Computed values

HSE06 hybrid DFT run on YAuSi (P-6m2), neutral Si-on-Au antisite, 36-atom cell, from the pure elements (remark: doubtful: it includes the strain energy of another functional's geometry) finished: defect formation enthalpy ΔHf = 0.4 eV